First-principles data

* Mg₂Y₃Sc [P4/mmm]: HSE06 DOS near E_F (about ±0.2 eV) 0.971 states/eV per atom
* FeIr₂Rh [I-4m2], P = 4 GPa: PBEsol DOS near E_F (about ±0.2 eV) 1.074 states/eV per atom, mean carrier speed at the Fermi energy 3.674 10⁵ m/s, spin polarization around the Fermi energy 1.88 %, largest local magnetic moment (spin contribution) 2.419 μB
* Mg₂Cu₃P [R-3m], lattice fixed to that of Mg₂Cu₃As: PBEsol DOS near E_F (about ±0.2 eV) 0.274 states/eV per atom
* VB [Pnma]: optB88-vdW DOS near E_F (about ±0.2 eV) 0.273 states/eV per atom
* WRu₅Al₄ [P4/mmm]: r2SCAN DOS near E_F (about ±0.2 eV) 0.705 states/eV per atom
* NiAu [P4/nmm]: PBEsol DOS near E_F (about ±0.2 eV) 1.067 states/eV per atom, mean carrier speed at the Fermi energy 2.356 10⁵ m/s, spin polarization around the Fermi energy -63.67 %, largest local magnetic moment (spin contribution) 0.527 μB
* ScHf₃N₂S₂ [P3m1]: HSE12s DOS near E_F (about ±0.2 eV) 0.310 states/eV per atom
* Sn₄S₅ [I4/m], -1.2% (110) biaxial strain: HSE06 DOS near E_F (about ±0.2 eV) 0.335 states/eV per atom, ΔE vs. the undeformed cell 2.167 meV per atom, mean in-plane stress σ_∥ (positive = tensile) -1.198 GPa
* AgCo4Sn [F-43m]: PBEsol DOS near E_F (about ±0.2 eV) 1.422 states/eV per atom, spin polarization around the Fermi energy -69.00 %, Hill-averaged shear modulus G_H 33.31 GPa, aggregate Young's modulus Y (VRH) 93.68 GPa, elastic tensor component C11 201.1 GPa, elastic tensor component C12 148.5 GPa
* Hf₂SnN [R3m]: WC DOS near E_F (about ±0.2 eV) 0.363 states/eV per atom, mean carrier speed at the Fermi energy 6.632 10⁵ m/s
* HfRuGa₅ [P4/mmm]: PBEsol DOS near E_F (about ±0.2 eV) 0.369 states/eV per atom, Hill-averaged shear modulus G_H 49.12 GPa, aggregate Young's modulus Y (VRH) 130.0 GPa, elastic tensor component C11 199.1 GPa, elastic tensor component C12 55.94 GPa, elastic tensor component C13 99.89 GPa
* TaV₅W₂ [I4/mmm]: PBEsol DOS near E_F (about ±0.2 eV) 1.335 states/eV per atom, Hill-averaged shear modulus G_H 55.07 GPa, aggregate Young's modulus Y (VRH) 152.9 GPa, elastic tensor component C11 341.9 GPa, elastic tensor component C12 168.7 GPa, elastic tensor component C13 172.6 GPa